{"formula": "Mo(N(CH3)2)4 adsorbed on Mo(110) precovered with 4.6 H per nm²", "case": "1.75 nm² cell", "xc": "rev-vdW-DF2", "remark": "this method missed its lab check on clean surfaces; an adsorbed state may be short-lived", "ΔE_ads relative to the clean surface (positive = weaker adsorption) [eV]": 0.20}
{"formula": "Al(CH3)3 on Al/Ni-terminated NiAl(110) in the presence of preadsorbed chlorine (7.5 × 10¹⁴ atoms/cm²)", "case": "in-plane cell area 0.94 nm²", "xc": "optB88-vdW//rev-vdW-DF2", "remark": "the same calculation in rev-vdW-DF2 missed its lab check on clean surfaces; it binds differently on the clean surface", "ΔE_ads relative to the clean surface (positive = weaker adsorption) [eV]": 0.22}
{"formula": "H adatom on the Ir(111) surface with an initial Si areal density of 15.5 nm⁻²", "case": "in-plane cell area 1.61 nm²", "xc": "optB88-vdW//rev-vdW-DF2", "remark": "the same calculation in rev-vdW-DF2 missed its lab check on clean surfaces; the clean surface's cell may differ in width", "ΔE_ads relative to the clean surface (positive = weaker adsorption) [eV]": 0.45}
{"formula": "adsorbed SiCl3 on tetragonal MoSi2(112) (Si termination, 12.1 O/nm² preadsorbed)", "case": "in-plane cell area 1.24 nm²", "xc": "rev-vdW-DF2", "remark": "this method missed its lab check on clean surfaces; the surface itself rearranges; the layer rearranges into a lower form than its reference; an adsorbed state may be short-lived; may include a further rebuilding of the surface", "ΔE_ads relative to the clean surface (positive = weaker adsorption) [eV]": 0.58}
{"formula": "H2 adsorbed on Rh(211) precovered with 2.2 (Cp) per nm²", "case": "1.78 nm² cell", "xc": "optB88-vdW//rev-vdW-DF2", "remark": "the same calculation in rev-vdW-DF2 missed its lab check on clean surfaces; the layer rearranges into a higher form than its reference, and a lower one may exist; it may split as it lands; the clean surface's cell may differ in width", "ΔE_ads relative to the clean surface (positive = weaker adsorption) [eV]": 0.36}
{"formula": "NH2NH adsorbed on (0001)-oriented ruthenium after prior adsorption of 1.9 C₅H₅ groups per nm²", "case": "in-plane cell area 1.59 nm²", "xc": "rev-vdW-DF2", "remark": "this method missed its lab check on clean surfaces; the clean surface's cell may differ in width", "ΔE_ads relative to the clean surface (positive = weaker adsorption) [eV]": 0.34}
{"formula": "Co(CH3NC(CH3)NCH2) adsorbed on Co/Si-terminated CoSi(100) precovered with 6.8 SiCl per nm²", "case": "in-plane cell area 1.17 nm²", "xc": "optB88-vdW//rev-vdW-DF2", "remark": "the same calculation in rev-vdW-DF2 missed its lab check on clean surfaces; the layer has a lower arrangement that the search missed; it binds differently on the clean surface", "ΔE_ads relative to the clean surface (positive = weaker adsorption) [eV]": 0.20}
{"formula": "SiH2Cl2 adsorbed on Ni-terminated δ-Ni2Si(100) (axes b < a < c) precovered with 2.9 CH2CHCH2 per nm²", "case": "1.05 nm² cell", "xc": "RPBE//rev-vdW-DF2", "remark": "the same calculation in rev-vdW-DF2 missed its lab check on clean surfaces; the layer rearranges into a higher form than its reference, and a lower one may exist; it may split as it lands", "ΔE_ads relative to the clean surface (positive = weaker adsorption) [eV]": 0.97}
{"formula": "Al(C2H5)3 adsorbed on Al-terminated θ-CuAl2(001) precovered with 8.2 Cl per nm²", "case": "1.46 nm² cell", "xc": "r2SCAN+rVV10//rev-vdW-DF2", "remark": "the same calculation in rev-vdW-DF2 missed its lab check on clean surfaces; the surface itself rearranges; it binds differently on the clean surface", "ΔE_ads relative to the clean surface (positive = weaker adsorption) [eV]": 0.66}